Calculated properties

H/Si0.5Ge0.5(100)-(2×1) (two H per dimer, one on each atom), reaction MoO2Cl2 → MoO2Cl* + Cl* (opening one of the surface's Si-Ge bonds), 1.22 nm² supercell | r²SCAN+rVV10 (remark: one random arrangement of the alloy) | final-state (FS) bond length of the new Mo–Ge bond: 2.57 Å | final-state (FS) bond length of the new Cl–Si bond: 2.07 Å